Simulation summary

r2SCAN+rVV10 on rev-vdW-DF2 geometries gives an ordered monolayer of the carboxylic acid C7HF5O2 (R-COOH → RCOO* + ½ H2, R = pentafluorophenyl) on bare Cu(100) (2.63 molecules per nm², 1 per cell) (remark: this kind of calculation missed its lab check; such changes were mostly too negative) a work function difference (coated minus uncoated) of 0.01 eV. HSE06 gives an Al–F defect pair (AlHf–FO) in HfO2 [Pca21, No. 29] (charge +1, spin 1/2, on the O site with 3 Hf at a mean 2.10 Å, about C1 symmetry, nucleus: Hf with 7 O at 2.01 to 2.55 Å, 2.55 Å from the atom with the most spin) (remark: a lower, rearranged state exists; the electron may be partly the host's own; the isotropic part lacks core polarization) a ¹⁷⁷Hf A-tensor eigenvalue of smallest magnitude of -3.68 MHz, an intermediate-magnitude principal value of the ¹⁷⁷Hf hyperfine tensor of -6.13 MHz and a largest-magnitude principal value of the ¹⁷⁷Hf hyperfine tensor of -6.31 MHz. r2SCAN with semicore states predicts that an In atom (bonded to 4 O at 2.04 to 2.08 Å) in amorphous indium-zinc oxide (1:3 In:Zn) (pristine, quenched model 7) (remark: such values missed their lab check, which had only other elements; a learned potential made the glass) has a ¹¹⁵In quadrupolar coupling constant C_Q of -204 MHz. HSE06 gives a B–Ga defect pair (B_{Ga}–Ga_{i}) in wurtzite GaN [P63mc, No. 186] (ground-state configuration in each charge state) (remark: not checked against measurements) a lowest principal value of the force dipole tensor at defect charge q = +1, Fermi level at the top of the valence band (positive when it dilates the crystal) of 11.7 eV, an intermediate principal value of the force dipole tensor (elastic dipole, positive for dilation of the crystal) in the +1 charge state, EF at the valence band top of 15.4 eV and a highest principal component of the elastic dipole tensor, P_max (charge state +1, Fermi level at the valence band maximum, positive for expansion of the host) of 25.6 eV. harmonic transition-state theory on RPBE//rev-vdW-DF2 gives the reaction TiO(CH3CH(CH3)O)3* → TiO(CH3CH(CH3)O)2* + CH3CH(CH3)O* on N/Ti-terminated TiN(100) a log10 kf(200 °C) in s⁻¹ of -1.4, a log10 kf(300 °C) in s⁻¹ of 1.1, a log10 kf(400 °C) in s⁻¹ of 2.9 and a base-10 logarithm of the per-site reverse rate constant in s⁻¹ at 300 °C and unit coverages of 2.6. r2SCAN-D4//ωB97X-D3(BJ) predicts that the gas-phase abstraction Sc(Me-amd)3 + CH3 → Sc(CH3NC(CH2)NCH3)(Me-amd)2 + CH4 (Me-amd: N,N'-dimethylacetamidinate) (remark: the same calculation in ωB97M-V missed its lab check on activation energies) has an enthalpy barrier at 298 K with respect to the free reactants on the doublet potential energy surface of 21.2 kJ/mol. PBEsol on r2SCAN geometries gives Zn interstitial in a-W64B20N16 (relaxed from the largest voids, site-averaged) (remark: the same calculation in r2SCAN missed its lab check; a learned potential made the glass; single hops understate the barrier to diffusion) an activation energy of the lowest-barrier elementary jump of 2.11 eV and an E_sol(TS) of the lowest-barrier hop, ref. bulk Zn of 3.09 eV. rev-vdW-DF2 on r2SCAN+rVV10 geometries predicts that single Zr atom on freestanding pristine monolayer InSe (remark: the same calculation in r2SCAN+rVV10 missed its lab check; may not be converged; the highest hop lies on one face, not in the crossing) has an ETS (through-sheet penetration, free atom = 0) of -2.57 eV. r2SCAN on HSE06 geometries predicts that Ga on Hf's site next to La on Zr's site in HfZrO4 [Pc] (polar orthorhombic phase, Hf and Zr in alternate (001) planes, charge -1, spin 1/2, about C1 symmetry, nucleus: O with 1 Ga at 1.93 Å, 1 Zr at 2.10 Å, 1 O at 2.13 Å and 1 La at 2.43 Å, 2.13 Å from the atom with the most spin) (remark: this charge is never the stable one) has a Voronoi spin population of the atom of 0.425 electrons. LAK on r2SCAN geometries predicts that an O atom (bonded to 2 In and 1 Ga; 3.37 Å from the defect) at interstitial H (charge -1; as a hydroxyl; nearest metals Ga at 2.4 Å, Ga at 2.5 Å, Ga at 2.6 Å, Ga at 2.6 Å and In at 2.8 Å) in amorphous indium-gallium oxide (1:2 In:Ga) (remark: such values missed their lab check; a learned potential made the glass; metals trap two of the electrons, and in HSE06 such forms are almost never as stable as charge +1; includes a lasting rearrangement of the glass) has an electric quadrupole coupling constant C_Q of the O-17 nucleus of 3.45 MHz. HSE06 on r2SCAN geometries predicts that an In atom (bonded to 5 O; to 6 O without the defect; 3.08 Å from the defect) at interstitial H (charge -1; as a hydroxyl; nearest metals In at 2.6 Å, In at 2.7 Å, In at 2.7 Å, In at 3.0 Å and In at 3.1 Å) in amorphous indium-zinc oxide (5:1 In:Zn) (remark: such values missed their lab check, which had only other elements; a learned potential made the glass; it may ionize in a larger cell; metals trap two of the electrons, and in HSE06 such forms are almost never as stable as charge +1; includes a lasting rearrangement of the glass; the sign means little, as η is near 1) has a ¹¹⁵In quadrupolar coupling constant C_Q of 193 MHz. r2SCAN+rVV10 predicts that GaMe3 adsorbed on α-cristobalite SiO2(101) with 4.9 Cl per nm² (non-dissociative adsorption, θ = 0.61 nm⁻²) (remark: not checked against measurements; at best metastable, as a reacted form is lower in r2SCAN+rVV10) has an adsorption energy, defined as E(adsorbate/surface) − E(surface) − E(free adsorbate) of -0.39 eV.